Sr2LaTaO6 (C2/m) by r²SCAN => mean electron mass 0.80 electron masses
PdPtSn2S6 (Cm, No. 8) by vdW-DF-C09 => theoretical band gap 0.86 eV
Y2IrPd3 (R-3m, No. 166) by PET-OMat-S (machine-learned potential) => lowest optical phonon at the zone centre (negative if imaginary) 16.31 cm⁻¹
Lu4NO3 (Pm-3m, No. 221) by r²SCAN+rVV10 => density of states within about 0.2 eV of the Fermi level 0.294 states/eV per atom
SrPdF5 (Immm), on the lattice of CaPdF5 by PBEsol+DMFT => largest lasting moment of a d shell in the paramagnet 0.721 μB, largest instantaneous moment of a d shell 1.147 μB, mass enhancement of the quasiparticles 5.742
SiO2 (silicon(IV) oxide) (P42/mnm, No. 136), same cell size and shape as GeO2 by B3PW91 => theoretical band gap 4.61 eV [measured: unstrained SiO2 (quartz, P3121): band gap 9.0 eV (approximate)]
ordered Cd0.5Hg0.5S0.5Se0.5 (I-4m2, No. 119) by Stillinger-Weber (force field) => shear modulus (Hill average) 28.12 GPa, Young's modulus (Hill average) 72.66 GPa, highest zone-centre vibration of the computed cell 358.6 cm⁻¹, energy relative to the Pmm2 order 0.221 meV/atom, Poisson's ratio (Hill average) 0.292, longitudinal speed of sound in a polycrystal 3.790 km/s
Ta4FeCu3 (Pmmm, No. 47) by mBEEF => density of states within about 0.2 eV of the Fermi level 0.616 states/eV per atom, spin polarisation near the Fermi level 34.95 %, largest spin moment on one atom 1.705 μB
tetragonal Fe2B (I4/mcm) by vdW-DF-cx => theoretical band gap 0.00 eV [measured: band gap 0 eV (a metal, no gap)]
Ru2CoNiAl4 (P4mm, No. 99) by HSE06 => density of states within about 0.2 eV of the Fermi level 0.267 states/eV per atom, shear modulus (Hill average) 125.2 GPa, Young's modulus (Hill average) 310.2 GPa, elastic constant C11 353.9 GPa, elastic constant C12 108.6 GPa, elastic constant C13 121.8 GPa
In3Al2BSb6 (P3m1) by MACE-MPA-0 (machine-learned potential) (remark: without LO-TO splitting) => top optical phonon 469 cm⁻¹
TaSn2S6 (R-3) by r²SCAN+D3(BJ) => density of states within about 0.2 eV of the Fermi level 0.222 states/eV per atom